{"formula": "Ni5Al3", "sg": "Cmmm", "xc": "r²SCAN", "resistivity times mean free path along worst axis [×10⁻¹⁶ Ω m²]": 18.8}